LAK ΔSCF on r²SCAN geometries gives a Ga atom (with a share of the trapped electrons; neighbours O at 1.90 and 1.95 Å; H at 1.68 Å; nearest metal Ga at 2.47 Å; 1.2 Å from the defect) at an O vacancy with one H 2.4 Å away (charge -1; as H on metal; the missing O was bonded to 4 Ga; the metals nearest to the vacant site are Ga at 1.2 Å, Ga at 1.5 Å, Ga at 3.2 Å, Ga at 3.4 Å and Ga at 3.4 Å) in am-Ga₂O₃ (remark: not checked against measurements; a learned potential made the glass; metals trap two of the electrons; without the cell's charged background, about 0.2 eV higher per unit of positive charge) a Ga 2p XPS binding energy shift vs. the mean over Ga atoms in the defect-free film of -0.04 eV.
LAK ΔSCF on r²SCAN geometries predicts that a Ga atom (neighbours O at 1.83, 1.91, 1.92 and 1.99 Å; H at 1.76 Å; nearest metal Ga at 2.93 Å; 1.76 Å from the defect) at an O vacancy holding one H (charge -1; as H on metal; the missing O was bonded to 1 In, 2 Ga and 1 Zn; nearest metals Zn at 1.6 Å, Ga at 2.0 Å, Ga at 2.1 Å, In at 2.5 Å and Ga at 2.9 Å) in amorphous In-Ga-Zn oxide (In:Ga:Zn = 2:3:1) (remark: not checked against measurements; a learned potential made the glass; it may ionize in a larger cell; metals trap two of the electrons, and in HSE06 such forms are almost never as stable as charge +1; without the cell's charged background, about 0.2 eV higher per unit of positive charge) has a Ga 2p XPS binding energy shift vs. the mean over Ga atoms in the defect-free film of -0.38 eV.
HSE06 ΔSCF on r²SCAN geometries gives a Ga atom (neighbours O at 1.83, 1.83, 1.85 and 1.89 Å; nearest metal Ga at 2.85 Å; 3.35 Å from the defect) at interstitial H (charge +1; as a hydroxyl; nearest metals Zn at 2.4 Å, Ga at 2.5 Å, Ga at 2.8 Å, Ga at 2.8 Å and Ga at 2.9 Å) in amorphous Ga-Zn oxide (Ga:Zn = 2:1) (remark: not checked against measurements; a learned potential made the glass; includes a lasting rearrangement of the glass; without the cell's charged background, about 0.2 eV higher per unit of positive charge) a Ga 2p XPS binding energy shift vs. the mean over Ga atoms in the defect-free film of 0.30 eV.